DFT results

| Compound | Symmetry | Method | Result |
|---|---|---|---|
| LaPt4Ga6 | P-6m2, #187 | r2SCAN+rVV10 | volume 17.1 Å³/atom |
| Ta8Mo | I4/mmm, #139 | DFT (r2SCAN) | net magnetic moment 0.00 μB/atom |